| Crystal | System | Method | Remark | Average I–Si ICOHP of added I bonded to 1 Si [eV] | Mean BO(I–Si) by ICOBI, added I bonded to 1 Si |
|---|---|---|---|---|---|
| silicon (111), monolayer hydrogen-terminated (one H per top Si atom), after 7.8 H per nm² are replaced by iodine | 1.15 nm² cell | r2SCAN+rVV10 | from a provisional projection | -5.51 | 0.97 |